Relaxed structures from a DFT study of Al(CH3CH(CH2)CH3)(EtCp) adsorbed on Al/Ru-terminated RuAl(110)

They can include metastable forms and reference structures, such as a clean host or a free molecule. Learned potentials proposed many of the starting structures, and made any amorphous part.

A slab (Al57C11H18Ru56), relaxed in rev-vdW-DF2 with the first 56 atoms held:
142
Lattice="14.6617 0 0 -4.8872 12.0953 0 0 0 25" pbc="T T F"
Al 3.665 0 6
Al 10.996 0 6
Ru 1.222 0.864 6
Ru 8.553 0.864 6
Al 6.109 1.728 6
Al 13.44 1.728 6
Ru 3.665 2.592 6
Ru 10.996 2.592 6
Al 1.222 3.456 6
Al 8.553 3.456 6
Ru -1.222 4.32 6
Ru 6.109 4.32 6
Al 3.665 5.184 6
Al 10.996 5.184 6
Ru 1.222 6.048 6
Ru 8.553 6.048 6
Al -1.222 6.912 6
Al 6.109 6.912 6
Ru 3.665 7.776 6
Ru 10.996 7.776 6
Al 1.222 8.639 6
Al 8.553 8.639 6
Ru -1.222 9.503 6
Ru 6.109 9.503 6
Al -3.665 10.367 6
Al 3.665 10.367 6
Ru 1.222 11.231 6
Ru 8.553 11.231 6
Al 0 0 8.116
Al 7.331 0 8.116
Ru 4.887 0.864 8.116
Ru 12.218 0.864 8.116
Al 2.444 1.728 8.116
Al 9.774 1.728 8.116
Ru 0 2.592 8.116
Ru 7.331 2.592 8.116
Al 4.887 3.456 8.116
Al 12.218 3.456 8.116
Ru 2.444 4.32 8.116
Ru 9.774 4.32 8.116
Al 0 5.184 8.116
Al 7.331 5.184 8.116
Ru -2.444 6.048 8.116
Ru 4.887 6.048 8.116
Al 2.444 6.912 8.116
Al 9.774 6.912 8.116
Ru 0 7.776 8.116
Ru 7.331 7.776 8.116
Al -2.444 8.639 8.116
Al 4.887 8.639 8.116
Ru 2.444 9.503 8.116
Ru 9.774 9.503 8.116
Al 0 10.367 8.116
Al 7.331 10.367 8.116
Ru -2.444 11.231 8.116
Ru 4.887 11.231 8.116
Al 3.657 0.011 10.229
Al 11 0 10.202
Ru 1.214 0.87 10.208
Ru 8.561 0.856 10.214
Al 6.127 1.737 10.154
Al 13.434 1.731 10.214
Ru 3.656 2.597 10.208
Ru 10.993 2.587 10.214
Al 1.212 3.457 10.198
Al 8.551 3.453 10.22
Ru -1.233 4.325 10.212
Ru 6.114 4.327 10.204
Al 3.672 5.184 10.207
Al 10.984 5.175 10.198
Ru 1.223 6.038 10.209
Ru 8.555 6.05 10.215
Al -1.204 6.923 10.212
Al 6.119 6.92 10.198
Ru 3.67 7.774 10.206
Ru 11.004 7.763 10.22
Al 8.559 8.641 10.217
Ru 6.111 9.514 10.213
Al -3.682 10.35 10.157
Al 3.659 10.357 10.222
Ru 8.55 11.235 10.21
Al 1.225 8.629 10.284
Ru -1.208 9.523 10.261
Ru 1.2 11.219 10.254
Al 14.598 0.04 12.347
Ru 12.184 0.865 12.307
Ru 4.939 0.965 12.291
Al 2.448 1.696 12.308
Ru 7.267 2.533 12.297
Ru 0.013 2.607 12.3
Al 12.223 3.44 12.347
Al 4.876 3.53 12.326
Ru 2.432 4.296 12.295
Ru 9.787 4.325 12.312
Al 7.351 5.144 12.345
Al -0.013 5.186 12.329
Ru 12.196 6.025 12.278
Ru 4.921 6.07 12.295
Al 2.47 6.875 12.289
Ru 7.331 7.755 12.305
Al 4.902 8.656 12.314
Ru 9.849 9.534 12.303
Al 7.371 10.341 12.343
Ru -2.555 11.202 12.289
Ru 4.923 11.246 12.311
Al 2.459 12.031 12.323
Al 9.729 1.75 12.352
Al 9.773 6.934 12.359
Ru 0.034 7.745 12.446
Al -2.388 8.6 12.362
Ru 2.468 9.464 12.435
Al -0.003 10.378 12.426
Al -1.103 11.933 14.226
H 4.5 11.259 14.419
C 0.921 7.827 14.487
C -0.222 8.69 14.485
C 2.141 8.672 14.492
C 1.77 10.059 14.538
C 0.246 10.125 14.632
H 3.023 3.002 14.865
H 0.923 6.838 14.95
H 3.065 8.297 14.938
H -1.167 8.398 14.948
H 7.103 0.018 15.038
C 4.036 11.007 15.411
C 2.519 11.095 15.357
H 5.373 2.059 15.501
H -0.033 10.497 15.639
H 4.396 10.005 15.684
C 2.744 2.912 15.932
H 2.042 0.295 16.013
C 3.143 0.396 16.045
H 1.656 2.743 15.977
H 4.445 11.735 16.126
H 2.962 3.883 16.405
H 2.139 11.002 16.397
C 3.518 1.78 16.611
C 5.026 2.034 16.55
H -1.397 11.709 16.746
H 5.293 2.998 17.011
H 5.588 1.243 17.073
H 3.224 1.789 17.68

A slab (Al57C11H18Ru56), relaxed in rev-vdW-DF2 with the first 56 atoms held:
142
Lattice="14.6617 0 0 -4.8872 12.0953 0 0 0 25" pbc="T T F"
Al 3.665 0 6
Al 10.996 0 6
Ru 1.222 0.864 6
Ru 8.553 0.864 6
Al 6.109 1.728 6
Al 13.44 1.728 6
Ru 3.665 2.592 6
Ru 10.996 2.592 6
Al 1.222 3.456 6
Al 8.553 3.456 6
Ru -1.222 4.32 6
Ru 6.109 4.32 6
Al 3.665 5.184 6
Al 10.996 5.184 6
Ru 1.222 6.048 6
Ru 8.553 6.048 6
Al -1.222 6.912 6
Al 6.109 6.912 6
Ru 3.665 7.776 6
Ru 10.996 7.776 6
Al 1.222 8.639 6
Al 8.553 8.639 6
Ru -1.222 9.503 6
Ru 6.109 9.503 6
Al -3.665 10.367 6
Al 3.665 10.367 6
Ru 1.222 11.231 6
Ru 8.553 11.231 6
Al 0 0 8.116
Al 7.331 0 8.116
Ru 4.887 0.864 8.116
Ru 12.218 0.864 8.116
Al 2.444 1.728 8.116
Al 9.774 1.728 8.116
Ru 0 2.592 8.116
Ru 7.331 2.592 8.116
Al 4.887 3.456 8.116
Al 12.218 3.456 8.116
Ru 2.444 4.32 8.116
Ru 9.774 4.32 8.116
Al 0 5.184 8.116
Al 7.331 5.184 8.116
Ru -2.444 6.048 8.116
Ru 4.887 6.048 8.116
Al 2.444 6.912 8.116
Al 9.774 6.912 8.116
Ru 0 7.776 8.116
Ru 7.331 7.776 8.116
Al -2.444 8.639 8.116
Al 4.887 8.639 8.116
Ru 2.444 9.503 8.116
Ru 9.774 9.503 8.116
Al 0 10.367 8.116
Al 7.331 10.367 8.116
Ru -2.444 11.231 8.116
Ru 4.887 11.231 8.116
Al 3.657 0.003 10.22
Al 11.013 0.012 10.156
Ru 1.214 0.863 10.216
Ru 8.542 0.871 10.209
Al 6.096 1.73 10.198
Al 13.432 1.721 10.219
Ru 3.652 2.597 10.215
Ru 10.998 2.6 10.206
Al 1.216 3.451 10.211
Al 8.557 3.457 10.204
Ru -1.218 4.317 10.216
Ru 6.109 4.317 10.205
Al 3.679 5.191 10.224
Al 11.009 5.192 10.199
Ru 1.227 6.035 10.213
Ru 8.563 6.046 10.211
Al -1.218 6.91 10.218
Ru 3.684 7.793 10.247
Ru 10.997 7.787 10.213
Al 1.205 8.621 10.15
Al 8.54 8.626 10.215
Ru -1.223 9.506 10.209
Al -3.657 10.374 10.188
Al 3.66 10.381 10.224
Ru 1.215 11.239 10.21
Ru 8.558 11.219 10.22
Al 6.119 6.905 10.286
Ru 6.093 9.5 10.257
Ru 12.147 0.8 12.303
Ru 4.903 0.881 12.307
Al 9.756 1.795 12.335
Ru -0.002 2.59 12.307
Ru 7.318 2.571 12.289
Al 12.231 3.413 12.346
Al 4.882 3.46 12.316
Ru 2.431 4.301 12.315
Ru 9.806 4.34 12.293
Al 7.355 5.147 12.288
Ru 12.219 6.024 12.308
Al 2.501 6.875 12.32
Al 9.794 6.935 12.33
Ru 0.079 7.806 12.296
Al -2.396 8.607 12.34
Ru 2.327 9.473 12.27
Ru 9.822 9.525 12.277
Al -0.07 10.412 12.346
Ru -2.494 11.222 12.313
Ru 4.941 11.321 12.293
Al 2.454 12.066 12.316
Al 14.61 0.022 12.357
Al 2.445 1.711 12.351
Al 0.003 5.203 12.353
Ru 4.918 6.02 12.447
Ru 7.354 7.729 12.448
Al 4.891 8.639 12.405
Al 7.353 10.295 12.368
Al 3.795 10.156 14.209
H 2.549 4.723 14.425
C 5.77 6.078 14.505
C 6.976 6.943 14.495
C 6.549 8.31 14.487
C 4.589 6.895 14.552
C 5.039 8.354 14.648
H 6.771 0.21 14.886
H 7.145 9.101 14.945
H 5.814 5.082 14.951
H 7.908 6.61 14.956
H 2.502 7.163 15.045
H 9.116 1.068 15.344
C 2.934 5.077 15.419
C 3.359 6.537 15.368
H 3.757 4.404 15.698
H 4.803 8.73 15.669
C 7.247 0.072 15.887
H 7.834 2.181 15.883
C 3.028 10.786 15.941
C 8.28 1.186 16.053
H 2.108 4.934 16.13
H 2.289 10.007 16.212
H 3.572 6.863 16.408
H 3.802 10.77 16.732
H 0.451 11.543 16.744
H 5.634 1.202 16.834
C 6.113 0.212 16.907
H 8.702 1.17 17.072
H 6.498 0.093 17.933

A slab (Al57C11H18Ru56), relaxed in rev-vdW-DF2 with the first 56 atoms held:
142
Lattice="14.6617 0 0 -4.8872 12.0953 0 0 0 25" pbc="T T F"
Al 3.665 0 6
Al 10.996 0 6
Ru 1.222 0.864 6
Ru 8.553 0.864 6
Al 6.109 1.728 6
Al 13.44 1.728 6
Ru 3.665 2.592 6
Ru 10.996 2.592 6
Al 1.222 3.456 6
Al 8.553 3.456 6
Ru -1.222 4.32 6
Ru 6.109 4.32 6
Al 3.665 5.184 6
Al 10.996 5.184 6
Ru 1.222 6.048 6
Ru 8.553 6.048 6
Al -1.222 6.912 6
Al 6.109 6.912 6
Ru 3.665 7.776 6
Ru 10.996 7.776 6
Al 1.222 8.639 6
Al 8.553 8.639 6
Ru -1.222 9.503 6
Ru 6.109 9.503 6
Al -3.665 10.367 6
Al 3.665 10.367 6
Ru 1.222 11.231 6
Ru 8.553 11.231 6
Al 0 0 8.116
Al 7.331 0 8.116
Ru 4.887 0.864 8.116
Ru 12.218 0.864 8.116
Al 2.444 1.728 8.116
Al 9.774 1.728 8.116
Ru 0 2.592 8.116
Ru 7.331 2.592 8.116
Al 4.887 3.456 8.116
Al 12.218 3.456 8.116
Ru 2.444 4.32 8.116
Ru 9.774 4.32 8.116
Al 0 5.184 8.116
Al 7.331 5.184 8.116
Ru -2.444 6.048 8.116
Ru 4.887 6.048 8.116
Al 2.444 6.912 8.116
Al 9.774 6.912 8.116
Ru 0 7.776 8.116
Ru 7.331 7.776 8.116
Al -2.444 8.639 8.116
Al 4.887 8.639 8.116
Ru 2.444 9.503 8.116
Ru 9.774 9.503 8.116
Al 0 10.367 8.116
Al 7.331 10.367 8.116
Ru -2.444 11.231 8.116
Ru 4.887 11.231 8.116
Ru 1.221 0.859 10.218
Ru 8.553 0.878 10.209
Al 13.445 1.731 10.214
Ru 3.677 2.574 10.229
Ru 11.011 2.603 10.198
Al 1.229 3.45 10.203
Al 8.559 3.475 10.205
Ru -1.215 4.32 10.213
Ru 6.12 4.316 10.225
Al 3.668 5.177 10.209
Al 11.003 5.192 10.194
Ru 1.219 6.041 10.209
Ru 8.557 6.062 10.207
Al -1.225 6.905 10.203
Al 6.11 6.914 10.2
Ru 3.663 7.776 10.218
Ru 10.995 7.774 10.207
Al 1.217 8.627 10.195
Al 8.551 8.651 10.209
Ru -1.232 9.491 10.207
Ru 6.108 9.508 10.225
Al -3.69 10.356 10.164
Al 3.678 10.365 10.232
Ru 1.21 11.226 10.218
Ru 8.544 11.243 10.21
Al 6.097 12.087 10.228
Al 3.68 0.006 10.261
Al 6.111 1.737 10.271
Al 2.478 12.032 12.211
Ru 12.204 0.883 12.3
Al 2.472 1.702 12.302
Al 9.77 1.766 12.27
Ru 0.021 2.613 12.307
Al 12.231 3.445 12.349
Al 4.868 3.474 12.309
Ru 2.427 4.302 12.307
Ru 9.813 4.368 12.271
Al -0.007 5.188 12.347
Al 7.358 5.198 12.319
Ru 12.217 6.035 12.3
Ru 4.902 6.056 12.296
Al 2.445 6.862 12.338
Al 9.776 6.951 12.34
Ru -0.007 7.766 12.288
Ru 7.326 7.783 12.303
Al 4.889 8.649 12.343
Ru 2.427 9.413 12.301
Ru 9.8 9.534 12.297
Al -0.044 10.369 12.276
Al 7.343 10.377 12.344
Ru -2.523 11.174 12.302
Al 14.632 0.034 12.358
Ru 7.341 2.631 12.421
Al -2.443 8.603 12.355
Ru 4.883 11.23 12.386
Ru 4.992 0.867 12.594
C 8.392 0.203 14.272
C 8.36 1.697 14.255
H 2.299 9.664 14.31
Al -1.484 12.051 14.282
C 6.98 2.086 14.476
H 4.425 11.709 14.501
C 6.16 0.865 14.643
C 2.204 11.836 14.605
H 9.187 2.254 14.708
H 6.706 3.005 14.999
C 1.891 10.44 15.037
H 0.801 10.279 15.071
H 5.413 0.869 15.445
H 3.7 2.703 15.436
H 1.479 1.611 15.77
C 2.97 0.097 16.211
H 3.614 10.153 16.349
C 3.253 2.613 16.441
C 2.518 10.091 16.394
H -2.603 11.353 16.424
C 2.274 1.439 16.526
H 2.752 3.568 16.66
H 2.242 9.069 16.69
H -1.045 12.056 16.878
H 4.073 2.487 17.169
H 2.165 10.787 17.17
C 1.595 1.401 17.899
H 0.858 0.586 17.955
H 1.075 2.348 18.113
H 2.342 1.237 18.693

A slab (Al57C11H18Ru56), relaxed in rev-vdW-DF2 with the first 56 atoms held:
142
Lattice="14.6617 0 0 -4.8872 12.0953 0 0 0 25" pbc="T T F"
Al 3.665 0 6
Al 10.996 0 6
Ru 1.222 0.864 6
Ru 8.553 0.864 6
Al 6.109 1.728 6
Al 13.44 1.728 6
Ru 3.665 2.592 6
Ru 10.996 2.592 6
Al 1.222 3.456 6
Al 8.553 3.456 6
Ru -1.222 4.32 6
Ru 6.109 4.32 6
Al 3.665 5.184 6
Al 10.996 5.184 6
Ru 1.222 6.048 6
Ru 8.553 6.048 6
Al -1.222 6.912 6
Al 6.109 6.912 6
Ru 3.665 7.776 6
Ru 10.996 7.776 6
Al 1.222 8.639 6
Al 8.553 8.639 6
Ru -1.222 9.503 6
Ru 6.109 9.503 6
Al -3.665 10.367 6
Al 3.665 10.367 6
Ru 1.222 11.231 6
Ru 8.553 11.231 6
Al 0 0 8.116
Al 7.331 0 8.116
Ru 4.887 0.864 8.116
Ru 12.218 0.864 8.116
Al 2.444 1.728 8.116
Al 9.774 1.728 8.116
Ru 0 2.592 8.116
Ru 7.331 2.592 8.116
Al 4.887 3.456 8.116
Al 12.218 3.456 8.116
Ru 2.444 4.32 8.116
Ru 9.774 4.32 8.116
Al 0 5.184 8.116
Al 7.331 5.184 8.116
Ru -2.444 6.048 8.116
Ru 4.887 6.048 8.116
Al 2.444 6.912 8.116
Al 9.774 6.912 8.116
Ru 0 7.776 8.116
Ru 7.331 7.776 8.116
Al -2.444 8.639 8.116
Al 4.887 8.639 8.116
Ru 2.444 9.503 8.116
Ru 9.774 9.503 8.116
Al 0 10.367 8.116
Al 7.331 10.367 8.116
Ru -2.444 11.231 8.116
Ru 4.887 11.231 8.116
Al 3.671 0.002 10.204
Ru 1.221 0.857 10.209
Ru 8.554 0.865 10.215
Al 6.119 1.736 10.199
Al 13.459 1.74 10.217
Ru 3.674 2.591 10.21
Ru 11.002 2.578 10.215
Al 8.558 3.456 10.218
Ru 6.111 4.33 10.212
Al 3.654 5.172 10.214
Al 10.979 5.165 10.152
Ru 8.551 6.05 10.21
Al -1.227 6.925 10.224
Al 6.118 6.917 10.187
Ru 3.672 7.765 10.22
Ru 10.99 7.782 10.21
Al 8.546 8.643 10.22
Al 1.24 8.652 10.154
Ru -1.233 9.511 10.209
Ru 6.104 9.5 10.215
Al -3.68 10.367 10.198
Al 3.66 10.363 10.221
Ru 1.224 11.239 10.206
Ru 8.54 11.237 10.215
Al 6.096 12.086 10.198
Al 1.227 3.447 10.288
Ru -1.207 4.337 10.252
Ru 1.205 6.043 10.259
Al 14.648 0.007 12.331
Ru 12.194 0.834 12.281
Ru 4.918 0.885 12.294
Al 2.467 1.693 12.289
Ru 7.329 2.567 12.308
Al 12.275 3.409 12.334
Al 4.908 3.481 12.328
Ru 9.855 4.351 12.299
Al 7.38 5.147 12.341
Ru 12.105 6.015 12.271
Ru 4.939 6.073 12.277
Al 9.708 6.957 12.347
Ru 7.282 7.762 12.311
Ru 0.055 7.869 12.29
Al -2.433 8.61 12.316
Ru 2.375 9.44 12.302
Ru 9.792 9.523 12.31
Al -0.019 10.436 12.334
Ru -2.459 11.212 12.287
Ru 4.897 11.239 12.312
Al 2.46 12.05 12.345
Al 9.773 1.752 12.356
Ru 2.472 4.276 12.44
Al 0.003 5.182 12.408
Al 2.469 6.84 12.364
Al 4.837 8.668 12.358
Al 7.335 10.341 12.35
Ru 0.03 2.566 12.463
Al -1.086 6.715 14.207
C 0.909 2.651 14.512
C 2.118 3.509 14.495
C 1.696 4.878 14.485
C -0.265 3.476 14.56
C 0.189 4.93 14.649
H 2.3 5.668 14.937
H -2.957 8.899 14.906
H 0.937 1.657 14.968
H 3.051 3.175 14.953
H 12.291 3.664 15.034
H 12.919 2.015 15.096
C 13.166 3.061 15.345
H -0.586 9.685 15.345
H -0.047 5.327 15.66
C -1.854 7.336 15.94
C -2.478 8.739 15.902
H -1.826 10.827 15.918
C -1.407 9.818 16.068
H -2.622 6.579 16.191
H -1.092 7.284 16.741
H 10.266 8.168 16.775
C 13.354 3.2 16.863
C -3.595 8.906 16.936
H 10.617 9.911 16.877
H -0.972 9.775 17.08
H -0.441 2.616 17.207
H -1.155 4.246 17.168
H 12.463 2.831 17.391
H -3.204 8.767 17.957

A slab (Al57C11H18Ru56), relaxed in rev-vdW-DF2 with the first 56 atoms held:
142
Lattice="14.6617 0 0 -4.8872 12.0953 0 0 0 25" pbc="T T F"
Al 3.665 0 6
Al 10.996 0 6
Ru 1.222 0.864 6
Ru 8.553 0.864 6
Al 6.109 1.728 6
Al 13.44 1.728 6
Ru 3.665 2.592 6
Ru 10.996 2.592 6
Al 1.222 3.456 6
Al 8.553 3.456 6
Ru -1.222 4.32 6
Ru 6.109 4.32 6
Al 3.665 5.184 6
Al 10.996 5.184 6
Ru 1.222 6.048 6
Ru 8.553 6.048 6
Al -1.222 6.912 6
Al 6.109 6.912 6
Ru 3.665 7.776 6
Ru 10.996 7.776 6
Al 1.222 8.639 6
Al 8.553 8.639 6
Ru -1.222 9.503 6
Ru 6.109 9.503 6
Al -3.665 10.367 6
Al 3.665 10.367 6
Ru 1.222 11.231 6
Ru 8.553 11.231 6
Al 0 0 8.116
Al 7.331 0 8.116
Ru 4.887 0.864 8.116
Ru 12.218 0.864 8.116
Al 2.444 1.728 8.116
Al 9.774 1.728 8.116
Ru 0 2.592 8.116
Ru 7.331 2.592 8.116
Al 4.887 3.456 8.116
Al 12.218 3.456 8.116
Ru 2.444 4.32 8.116
Ru 9.774 4.32 8.116
Al 0 5.184 8.116
Al 7.331 5.184 8.116
Ru -2.444 6.048 8.116
Ru 4.887 6.048 8.116
Al 2.444 6.912 8.116
Al 9.774 6.912 8.116
Ru 0 7.776 8.116
Ru 7.331 7.776 8.116
Al -2.444 8.639 8.116
Al 4.887 8.639 8.116
Ru 2.444 9.503 8.116
Ru 9.774 9.503 8.116
Al 0 10.367 8.116
Al 7.331 10.367 8.116
Ru -2.444 11.231 8.116
Ru 4.887 11.231 8.116
Ru 1.221 0.86 10.219
Ru 8.553 0.878 10.209
Al 13.445 1.731 10.214
Ru 3.677 2.574 10.229
Ru 11.011 2.603 10.198
Al 1.229 3.45 10.202
Al 8.56 3.475 10.204
Ru -1.215 4.32 10.212
Ru 6.12 4.316 10.225
Al 3.668 5.177 10.209
Al 11.003 5.192 10.194
Ru 1.219 6.041 10.209
Ru 8.557 6.062 10.207
Al -1.225 6.905 10.203
Al 6.11 6.914 10.2
Ru 3.663 7.776 10.218
Ru 10.995 7.774 10.207
Al 1.217 8.627 10.195
Al 8.551 8.651 10.209
Ru -1.232 9.491 10.207
Ru 6.108 9.508 10.225
Al -3.69 10.356 10.164
Al 3.678 10.365 10.232
Ru 1.21 11.226 10.218
Ru 8.544 11.243 10.21
Al 6.097 12.087 10.227
Al 3.68 0.006 10.261
Al 6.111 1.737 10.271
Al 2.479 12.032 12.211
Ru 12.204 0.882 12.299
Al 2.473 1.701 12.305
Al 9.77 1.766 12.269
Ru 0.021 2.613 12.307
Al 12.231 3.445 12.349
Al 4.868 3.474 12.31
Ru 2.427 4.302 12.307
Ru 9.813 4.368 12.271
Al -0.006 5.188 12.347
Al 7.359 5.198 12.319
Ru 12.217 6.035 12.3
Ru 4.902 6.056 12.296
Al 2.445 6.862 12.338
Al 9.776 6.951 12.34
Ru -0.007 7.765 12.288
Ru 7.326 7.783 12.303
Al 4.889 8.649 12.343
Ru 2.428 9.413 12.301
Ru 9.8 9.534 12.297
Al -0.044 10.368 12.275
Al 7.343 10.377 12.344
Ru -2.523 11.173 12.301
Al 14.632 0.034 12.358
Ru 7.342 2.631 12.421
Al -2.443 8.603 12.355
Ru 4.884 11.23 12.386
Ru 4.993 0.867 12.594
C 8.395 0.204 14.271
C 8.362 1.698 14.254
H 2.3 9.664 14.309
Al -1.479 12.041 14.282
C 6.982 2.087 14.475
H 4.427 11.71 14.5
C 6.163 0.865 14.642
C 2.207 11.836 14.605
H 9.189 2.255 14.707
H 6.708 3.006 14.999
C 1.895 10.44 15.037
H 0.805 10.28 15.075
H 5.415 0.87 15.444
H 3.664 2.681 15.451
H 1.472 1.55 15.84
C 2.996 0.054 16.217
H 3.622 10.152 16.343
C 2.526 10.091 16.392
H -2.564 11.299 16.427
C 3.25 2.572 16.469
C 2.291 1.382 16.57
H 2.742 3.516 16.716
H 2.25 9.069 16.689
H -1.007 12.01 16.868
H 4.094 2.449 17.169
H 2.176 10.787 17.17
H 0.934 0.49 18.032
C 1.656 1.318 17.962
H 1.128 2.253 18.204
H 2.43 1.156 18.73
